SiH2(ads) → SiH(ads) + H(ads) on the Mo(110) surface was studied in rev-vdW-DF2 (remark: not checked against measurements), where its reaction energy (each species adsorbed separately) equals -0.39 eV.

the reaction H2* + O* → OH* + H* on Si-terminated Mo3Si(110) was studied in optB88-vdW//rev-vdW-DF2 (remark: not checked against measurements), where its reaction energy (each species adsorbed separately) equals 0.20 eV.